- NaTlZn2F6 [Pmm2], P = 2.5 GPa: SevenNet-0 (machine-learned potential) volume 13.7 Å³ per atom
- TaVSe5 [P2/m]: PBEsol volume 23.5 Å³ per atom
- BaCaRuO4 [I4mm]: CHGNet 0.3.0 (machine-learned potential) volume 14.6 Å³ per atom
- Ba4PdO6 [R-3c]: MACE-MPA-0 (machine-learned potential) volume 18.1 Å³ per atom
- La2CdMoO6 [R-3], (0001) plane strained biaxially by -2%: MACE-MPA-0 (machine-learned potential) volume 14.1 Å³ per atom
- Hf2Zr3Ti2N7 [C2/m], -1% uniaxial deformation along [001]: SevenNet-0 (machine-learned potential) volume 11.3 Å³ per atom
- Pb2AuTaO6 [Fm-3m]: PBE volume 14.3 Å³ per atom
- Sc3Ti2N3O4 [I-4m2]: LDA volume 10.8 Å³ per atom